Simulation summary

When Cu7Au3Al4 in C2/m is calculated with r2SCAN, the width of the photon-energy range with hyperbolic dispersion is 0.00 eV and the mean imaginary dielectric constant ε₂ due to interband transitions at wavelengths of 800 to 2500 nm is 26.